Computed values

Ta6PdSn (Pmma), (001) slab by DFT-r2SCAN → work function 4.61 eV
Ag3TaSe4 (I-42m) by r2SCAN+rVV10 → formation energy -0.37 eV/atom
Ni3Sn8 (P4/mmm) by DFT-r2SCAN → bulk modulus 80 GPa
BiMg3Al5Te9 (P1) by r2SCAN+rVV10 → volume 32.3 Å³/atom